Simulation summary

crystal & space group & method & remark & top zone-centre optical mode [cm⁻¹] \\
\hline
Ga$_{2}$AsBi & No. 160 & DFT-PBEsol & without LO-TO splitting & 239 \\
InAl$_{3}$As$_{4}$ & No. 25 & DFT-PBEsol & without LO-TO splitting & 369 \\